DFT results

## BiCuZn (space group No. 216), neutral zinc-on-bismuth antisite defect (ZnBi), cell size N_atoms = 24
r2SCAN+SOC results
average DOS within approximately ±0.4 eV of the Fermi level: 0.302 states/eV per atom

## SrLaAuIn (space group F-43m), neutral La-on-In antisite, 32-atom cell
hybrid DFT (HSE06) results
average DOS within approximately ±0.4 eV of the Fermi level: 0.545 states/eV per atom

## In3Sc10Te3 (space group No. 189), aluminum-for-indium substitution (AlIn), 1/6 substitution
r2SCAN+SOC results
average DOS within approximately ±0.4 eV of the Fermi level: 0.778 states/eV per atom

## In3Te3Y10 (space group No. 189), neutral vacancy on the tellurium sublattice (VTe), cell size N_atoms = 32
DFT (PBEsol) results
average DOS within approximately ±0.4 eV of the Fermi level: 0.913 states/eV per atom

## Rh2Pd7 (space group P-31m)
DFT (PBEsol) results
average DOS within approximately ±0.4 eV of the Fermi level: 1.709 states/eV per atom

## MoSi2-type Au2Al (space group I4/mmm), Cu substituting for Al, 1 in 9
AM05 results
average DOS within approximately ±0.4 eV of the Fermi level: 0.248 states/eV per atom

## C5Ti4W4 (space group No. 160), vanadium-for-titanium substitution (3-fold site), 1/8 substitution
DFT (PBEsol) results
average DOS within approximately ±0.4 eV of the Fermi level: 0.471 states/eV per atom

## FePt2Ti (space group No. 123), neutral vacancy on the iron sublattice (VFe), cell size N_atoms = 32
DFT (r2SCAN) results
remark: doubtful
average DOS within approximately ±0.4 eV of the Fermi level: 0.468 states/eV per atom
electron spin polarization in an energy window around E_F: -56.24 %
net spin magnetisation per cell: 13.52 μB
largest on-site spin moment: 2.927 μB

## Sc2Cu10Ga13Si (space group Cm)
hybrid DFT (HSE06) results
average DOS within approximately ±0.4 eV of the Fermi level: 0.209 states/eV per atom

## Co7IrRh6 (space group No. 156)
hybrid DFT (HSE06) results
average DOS within approximately ±0.4 eV of the Fermi level: 0.575 states/eV per atom
electron spin polarization in an energy window around E_F: -15.81 %
largest on-site spin moment: 2.316 μB

## CGe5Si2 (space group No. 8), neutral lithium interstitial (Li(i)), cell size N_atoms = 32
DFT (PBEsol) results
remark: doubtful: it relaxed to a cell whose proportions differ from the given one's by over 8%
average DOS within approximately ±0.4 eV of the Fermi level: 0.124 states/eV per atom

## Cu8Mg3Y (space group No. 8)
BEEF-vdW results
average DOS within approximately ±0.4 eV of the Fermi level: 0.456 states/eV per atom

## Al4Cu3La2Pd (space group No. 115), neutral vacancy on the copper sublattice (VCu) (4-fold site), cell size N_atoms = 40
r2SCAN+SOC results
average DOS within approximately ±0.4 eV of the Fermi level: 0.581 states/eV per atom

## rock-salt SSc, cobalt-for-scandium substitution (CoSc), 1/16 substitution
DFT (PBEsol) results
average DOS within approximately ±0.4 eV of the Fermi level: 0.490 states/eV per atom

## HfNi2Si2 (space group No. 139), copper-for-nickel substitution (CuNi), x_Cu = 25%
DFT (PBEsol) results
average DOS within approximately ±0.4 eV of the Fermi level: 0.438 states/eV per atom

## CS4Sc8 (space group No. 166), neutral vacancy on the sulfur sublattice (VS) (site 2 of 2), cell size N_atoms = 26
BEEF-vdW results
average DOS within approximately ±0.4 eV of the Fermi level: 0.722 states/eV per atom